According to SevenNet-l3i5 (machine-learned potential), Al3InN4 [I4/mmm] (+2.4% uniaxial strain along [001]) has an energy relative to the unstrained cell of 3.880 meV/atom and a uniaxial stress, positive in tension of 5.127 GPa.
According to SevenNet-0 (machine-learned potential), Ba2RuPbO6 [P4/mmm] (+1.2% uniaxial strain along [100]) has an energy relative to the unstrained cell of 0.990 meV/atom and a uniaxial stress, positive in tension of 1.715 GPa.
At the DFT (r2SCAN) level, ordered Ge0.125Si0.875 [C2/m] (biaxial ε∥ = -1.5%, (010) plane) shows an energy relative to the unstrained cell of 6.441 meV/atom and a mean in-plane stress, positive in tension of -3.373 GPa.
According to MACE-MPA-0 (machine-learned potential), ordered In0.25Ga0.25Al0.5N [P-42m] ((100) plane strained biaxially by +4.5%, remaining dimensions unchanged) has an energy relative to the unstrained cell of 53.91 meV/atom and a mean in-plane stress, positive in tension of 13.98 GPa.
At the SevenNet-0 (machine-learned potential) level, ordered Sn0.2Si0.3Ge0.5 [Imm2] (+3% [010] uniaxial strain, lateral dimensions fixed) shows an energy relative to the unstrained cell of 5.073 meV/atom and a uniaxial stress, positive in tension of 2.187 GPa.
At the DFT (PBEsol) level, TaInK4Cl12 [R-3m] (biaxial ε∥ = +1.5%, (0001) plane) shows an energy relative to the unstrained cell of 0.314 meV/atom and a mean in-plane stress, positive in tension of 0.322 GPa.
At the PET-OMAD-S+D3(BJ) (machine-learned potential) level, CdPTe3 [C2/m] (-2.25% uniaxial strain along [100], other dimensions held) shows an energy relative to the unstrained cell of 2.947 meV/atom and a uniaxial stress, positive in tension of -1.530 GPa.
According to DFT (LDA), InAlN2 [P3m1] (+2% biaxial strain in the (10-10) plane, other dimensions held) has an energy relative to the unstrained cell of 12.09 meV/atom and a mean in-plane stress, positive in tension of 7.281 GPa.
At the PBE+D3(BJ) level, CuAu-ordered GaAs0.5Sb0.5 (uniaxial strain ∥ [001]: +3%) shows an energy relative to the unstrained cell of 6.407 meV/atom and a uniaxial stress, positive in tension of 2.062 GPa.
According to MACE-MPA-0 (machine-learned potential), Ba2TaRuO6 [P4/mmm] (-3% uniaxial strain along [100]) has an energy relative to the unstrained cell of 8.472 meV/atom and a uniaxial stress, positive in tension of -6.692 GPa.
At the DFT (PBEsol) level, ordered In0.5Al0.5P [P-4m2] (biaxial ε∥ = -1%, (001) plane) shows an energy relative to the unstrained cell of 1.548 meV/atom and a mean in-plane stress, positive in tension of -1.088 GPa.
According to DFT (PBEsol), InAlO3 [R3m] (-2.25% biaxial strain in the (10-10) plane) has an energy relative to the unstrained cell of 10.74 meV/atom and a mean in-plane stress, positive in tension of -7.037 GPa.